Formula; Symmetry; System; Functional; Remark; Result
CaRhO6Br; P312; -1.2% biaxial strain parallel to (0001); hybrid DFT (HSE06); doubtful: two programs disagree under PBEsol; mean nearest-neighbour distance 1.879 Å
CdSc2HfO6; P-6m2; -; vdW-DF-cx; doubtful: it includes the strain energy of another functional's geometry; ΔE_f -2.91 eV per atom
Ti3PtO; Pm-3m; -; DFT-PBEsol; -; volume 13.2 Å³ per atom
Nd2MnReSn2; P-4m2; under 3 GPa; DFT-PBEsol; doubtful; "lattice constant a 4.368 Å; cell parameter along the c axis 7.056 Å; mass density 9.463 g/cm^3; mean nearest-neighbour distance 2.826 Å; shortest Mn–neighbor distance in the first coordination shell 2.698 Å; longest Mn–neighbour distance in the first coordination sphere 2.698 Å"
RuIrCu2Al2; Fmm2; -; hybrid DFT (HSE06); -; ΔE_f -0.11 eV per atom
ordered Cd2Sn0.5Si0.5O4; P2/m; under 4.5 GPa; optB88-vdW; -; hole conductivity effective mass (directional harmonic mean) 4.870 m_e
SrRhNiBiSb; P4/nmm; shear strain of +4.5% between the [100] and [001] directions; DFT (r2SCAN); -; "N(E) within ~0.2 eV of E_F 0.641 states/eV per atom; shear stress 1.396 GPa"
C18H12F4; P-1; -2% [010] uniaxial strain; rVV10; -; "E_strain -0.057 meV per atom; uniaxial stress (tension positive) -0.088 GPa"
ordered BiOCl0.5Br0.5; -; isolated sheet; DFT-PBEsol; -; lowest zone-center optical phonon frequency (negative if imaginary) 67.74 cm⁻¹
Cd2PtO4; Cmmm; -; WC; doubtful; hole conductivity effective mass (directional harmonic mean) 0.963 m_e
ordered Mg0.5Cd0.5SnSb2; I-4; constrained to the MgZnSn2Sb4 lattice; HISS; -; computed E_g 1.23 eV
Zr6CN5; C2/m; +2% [010] uniaxial strain; DFT (LDA); -; computed E_g 0.00 eV
C20H16Br4FeS8Se8; P-1; +1% [010] uniaxial strain; rVV10; -; "lattice constant a 6.619 Å; b lattice parameter 8.203 Å; cell parameter along the c axis 33.08 Å; mass density 2.821 g/cm^3; mean nearest-neighbour distance 1.474 Å; shortest H–neighbor distance in the first coordination shell 1.091 Å"
Zr2Co2Li; Immm; -2% [010] uniaxial strain; DFT (r2SCAN); -; "longest Zr–neighbour distance in the first coordination sphere 3.101 Å; mean transverse strain ε_trans 0.720 %"
Mn3IrRhSe8; Cm; -; vdW-DF; not the ground state; total magnetic moment per atom 0.84 μ_B/atom
LaY2B6; R-3m; -; WC; -; N(E) within ~0.2 eV of E_F 0.440 states/eV per atom